N-doped Σ7 (321)[-111] symmetric tilt grain boundary of bcc Mo, 1.08 solute atoms per nm²
functional: RPBE
remark: the same calculation in r2SCAN missed its lab check
min. E_seg, E(most stable segregation site) − E(most stable site in bulk Mo): -1.60 eV